Calculated properties

Crystal, Method, Remark, Result
"O hopping along O-Si⁴⁺-O in amorphous SiO2, model B (around 110: Si-O-Si 144° and 135°) at -2.1% strain with charge -1", PET-MAD (a learned potential), -, E_f (relative to the atom in c-Si and the same-charge host) 4.84 eV; activation energy for migration 1.19 eV
a Σ5(210) grain boundary in Rh with P in hole 1, r2SCAN, -, mean segregation energy ΔE_seg per point defect -2.35 eV; specific grain-boundary energy -0.855 J/m2; grain boundary excess volume 0.842 angstrom; specific resistance 0.5058 fΩ m²
O2 on a single osmium adlayer on the (111) face of rhodium with 3/4 of a monolayer of chemisorbed oxygen, BEEF-vdW (Quantum ESPRESSO), may be unconverged, work function before O2 adsorption 6.27 eV
Ru (20-21) grain boundary with O at interstitial site 3, r2SCAN, -, mean segregation energy ΔE_seg per point defect -1.32 eV; specific grain-boundary energy 0.129 J/m2; grain boundary excess volume 0.390 angstrom; specific resistance 0.6114 fΩ m²
Σ11(113) grain boundary in Mo with S at interstitial site 1 and C at interstitial site 3, r2SCAN, -, mean segregation energy ΔE_seg per point defect -2.37 eV; specific grain-boundary energy -0.265 J/m2; grain boundary excess volume 0.806 angstrom; specific resistance 1.335 fΩ m²
O* on the Pt(111)-supported Al monolayer with -0.5% applied strain, PET-MAD (a learned potential), -, oxygen adsorption energy (θ = 1/4 ML) -5.45 eV; differential O adsorption energy from 1/4 to 1/2 ML -6.08 eV; E_ads(O) from 1/2 to 1 ML -6.59 eV; wavenumber of the perpendicular mode of adsorbed O at 1/4 ML 468 1/cm
"O hopping along O-Ge(for Si⁴⁺)-O in amorphous SiO2, model E (around 31: Si-O-Si 120° and 120°)", PET-MAD (a learned potential), -, energy difference for the hop (final minus initial) 0.193 eV; activation energy for migration 1.75 eV
"C hopping along Si²⁺-O-Si²⁺ at a Si(001)/SiO2 interface, model B (across 12: Si-O-Si 142°) at +4.0% strain", PET-MAD (a learned potential), -, formation energy referenced to the atom in crystalline Si 3.67 eV; energy difference for the hop (final minus initial) 0.0808 eV
sample 2 of silicon contacted by amorphous Zr0.50Si0.50 with the Si atom at site 2 of plane 2 (adjacent to 1 Zr and 4 Si) replaced by B, r2SCAN, -, ΔV on dopant incorporation -19.9 Å^3; remaining energy difference once the dopant is removed 0.11 eV; unrecovered volume change after removing the dopant (magnitude) 8.5 Å^3
"S for Si in plane 1 (site 1, with 2 Ge and 2 Si as neighbours) at a contact of amorphous Ti0.50(Si,Ge)0.50 on Si0.5Ge0.5, sample 12", "r2SCAN (our DFT code, unrelaxed)", -, energy of segregation from the bulk -1.38 eV; ΦBn shift -0.800 eV
"selenium impurity occupying silicon site 1 in plane 2, surrounded by 4 Si, at an amorphous Ti0.50Si0.50 contact on silicon (sample 23)", "a tunnelling model on r2SCAN (VASP, relaxed)", -, decimal logarithm of the specific contact resistivity in ohm cm² -9.41
O* on the Pt(111)-supported Re monolayer with +3% applied strain, "r2SCAN (VASP, four layers)", -, oxygen adsorption energy (θ = 1/4 ML) -3.96 eV; Φ(1/4 ML) − Φ(clean) -0.23 eV; wavenumber of the perpendicular mode of adsorbed O at 1/4 ML 473 1/cm
"Ge hopping along Si⁰-C(for Si³⁺)-CH2(for O) at a Si(110)/SiO2 interface, model A (entry 62: Si-Si 2.34 Å, Si-O-Si 150°) at +1.4% strain", PET-MAD (a learned potential), -, energy difference for the hop (final minus initial) -0.0707 eV; activation energy for migration 0.731 eV
"As-doped a-Ti0.50(Si,Ge)0.50/Si0.5Ge0.5 contact stack (sample 6, dopant substituted for Ge at site 6 of the amorphous film, local environment of 5 Ti and 2 Si)", a tunnelling model on HSE06 + spin-orbit coupling, -, decimal logarithm of the specific contact resistivity in ohm cm² -8.72
"oxygen on Al(111), after 300 L of O2 at 600 K", kinetic Monte Carlo on PET-MAD (a learned potential), -, surface coverage of O atoms 0.97 ML
"Be hopping along O-Si⁴⁺-O at a Si(001)/SiO2 interface, model A (around 15: Si-O-Si 140° and 139°)", "HSE06 (VASP, on relaxed structures)", -, formation energy referenced to the atom in crystalline Si -0.97 eV; activation energy for migration 2.11 eV
"sample 4 of the contact of amorphous Ti0.50(Si,Ge)0.50 on Si0.5Ge0.5 with Ge replaced by Sb at plane 4, site 3 (1 Ge and 3 Si neighbours)", "r2SCAN (VASP, relaxed)", -, energy of segregation from the bulk -0.407 eV; ΦBn shift -0.496 eV; ΔV on dopant incorporation 9.27 Å^3
Ru (10-12) grain boundary (structure 2) with S at interstitial site 1 and O at interstitial site 3, PET-MAD (a learned potential), -, mean segregation energy ΔE_seg per point defect -1.66 eV; specific grain-boundary energy 0.135 J/m2; grain boundary excess volume 0.411 angstrom
oxygen on a monolayer of W on Os on Pd(111) at -1% strain, PET-MAD (a learned potential), -, oxygen adsorption energy (θ = 1/4 ML) -5.23 eV; differential O adsorption energy from 1/4 to 1/2 ML -5.29 eV; E_ads(O) from 1/2 to 1 ML -4.91 eV; wavenumber of the perpendicular mode of adsorbed O at 1/4 ML 553 1/cm
"interfacial Al hopping in Si(110)/SiO2 (model A, path Si⁰-Si¹⁺-O, entry 60: r(Si-Si) = 2.45 Å, θ(Si-O-Si) = 150°)", PET-MAD (a learned potential), -, formation energy referenced to the atom in crystalline Si 1.22 eV; activation energy for migration 0.297 eV
chemisorbed oxygen on Pt(111), BEEF-vdW (VASP), -, oxygen adsorption energy (θ = 1/4 ML) -1.00 eV; Φ(1/4 ML) − Φ(clean) 0.22 eV
"Ru (10-12) GB with V_Ru (tight site, 3× cell)", "LDA (SIESTA, unrelaxed, basis: double-ζ polarised)", -, specific resistance 0.5828 fΩ m²
"Si hopping along O-Si⁴⁺-O in amorphous SiO2, model B (around 107: Si-O-Si 143° and 138°) at +8.0% strain", PET-MAD (a learned potential), -, energy difference for the hop (final minus initial) -2.77 eV; activation energy for migration 0.0760 eV
sample 2 of silicon contacted by amorphous Ti0.33Si0.67 with the Si atom at site 3 of plane 1 (adjacent to 2 Ti and 4 Si) replaced by Ga, "a tunnelling model on r2SCAN (VASP, relaxed)", -, decimal logarithm of the specific contact resistivity in ohm cm² -9.07
Σ3(112) grain boundary of tungsten with solute S in interstice 1, "r2SCAN (our DFT code, on a learned potential's structure)", -, specific resistance 2.657 fΩ m²
"a Σ11(113) grain boundary in Cu with C in hole 1, in a 2-fold cell", "LDA (VASP, on a learned potential's structure)", -, mean segregation energy ΔE_seg per point defect -0.909 eV; specific grain-boundary energy -0.331 J/m2
a Σ3 twist (110) grain boundary in Mo with N in hole 1 and N in hole 2, PET-MAD (a learned potential), -, mean segregation energy ΔE_seg per point defect -1.07 eV; specific grain-boundary energy -0.973 J/m2; grain boundary excess volume 0.434 angstrom
"arsenic jump along the O–Ge–O linkage, where germanium replaces Si⁴⁺, around site 12 in model A of the Si(001)–SiO2 interface (Si–O–Si bond angles 136° and 139°)", PET-MAD (a learned potential), -, energy difference for the hop (final minus initial) 0.439 eV; activation energy for migration 1.88 eV
"sample 22 of the junction between amorphous Ti0.50(Si,Ge)0.50 and the underlying Si0.5Ge0.5 with one P atom in an interstice of the film (site 1, coordination shell of 2 Ti, 5 Ge and 2 Si)", "PET-MAD (a learned potential, unrelaxed)", -, energy of segregation from the bulk 3.60 eV
"K hop via O-Si⁴⁺-O (Si(111)/SiO2 interface, model A, around site 7, ∠Si-O-Si 131°/127°, strain -2.4%)", PET-MAD (a learned potential), -, formation energy referenced to the atom in crystalline Si -6.57 eV; energy difference for the hop (final minus initial) 4.37 eV
"Sn for Si in the film (site 1, with 1 Ti and 3 Si as neighbours) at a contact of amorphous Ti0.50Si0.50 on Si, sample 10", HSE06 + spin-orbit coupling, -, energy of segregation from the bulk -0.184 eV; ΦBn shift -0.0194 eV
"aluminum impurity occupying silicon site 1 in plane 4, surrounded by 4 Si, at an amorphous Mo0.33Si0.67 contact on silicon (sample 1)", HSE06 + spin-orbit coupling, -, energy of segregation from the bulk -0.63 eV; ΦBn shift 0.656 eV